* bixbyite-type Y2O3(111) with 3.1 HBr per nm² adsorbed on the clean surface, 1.94 nm² supercell: r2SCAN+rVV10 (remark: a rebuilt layer, which a real surface needn't reach) mean Bader charge before the modification (surface O bonded to 1 H of the added atoms) -1.45 e, mean Bader charge after the modification (surface O bonded to 1 H of the added atoms) -1.36 e, mean length of the intact back bonds to Y before the modification (surface O bonded to 1 H of the added atoms) 2.198 Å, mean length of the intact back bonds to Y after the modification (surface O bonded to 1 H of the added atoms) 2.413 Å